Computed values

When As incorporated on the Te sublattice (site 3 of 3) in Hf2Nb2S5Te3 (space group No. 6) (1 out of 6) is calculated with r²SCAN+rVV10, the substitutional energy is 0.49 eV.
We ran HSE on Mn incorporated on the Au sublattice in AuBaLaTe3 (space group No. 63) (1 out of 6) (remark: doubtful: it includes the strain energy of another functional's geometry) and found that its substitutional energy is 0.12 eV.